* Bi2UY in P4/mmm: PBEsol+SOC density of states within about 0.4 eV of the Fermi level 1.520 states/eV per atom, largest spin moment on one atom 2.031 μB, largest orbital moment on one atom, in size 3.718 μB
* LuCuAs2 in P4/nmm, (100) surface, 3.8 Å film: HSE06 (remark: doubtful: it includes the strain energy of another functional's geometry) surface energy 0.99 J/m²
* NiPS in Pca2_1, neutral S vacancy, 24-atom cell, from the pure elements: r2SCAN defect formation energy 1.88 eV
* Zn2Zr3Sc2 in R3m, neutral antisite Zr on the Sc sublattice (6-fold site), 28-atom cell: HISS density of states within about 0.4 eV of the Fermi level 0.484 states/eV per atom
* Ag2Te3S in Cc, (0 1 0) surface, 6.0 Å film: PBEsol work function 4.60 eV
* PdSrAs in P6_3/mmc, Co substituting for Pd, 1 in 8: PBEsol (remark: doubtful) density of states within about 0.4 eV of the Fermi level 0.542 states/eV per atom
* HfNbMo2N4 in P3m1, neutral Nb vacancy, 32-atom cell: PBEsol density of states within about 0.4 eV of the Fermi level 0.455 states/eV per atom
* ZrPbSc2O6 in R3, neutral O vacancy (site 2 of 2), 30-atom cell: HSE06 calculated widest gap near the Fermi level 2.103 eV, calculated gap between filled and empty levels 1.446 eV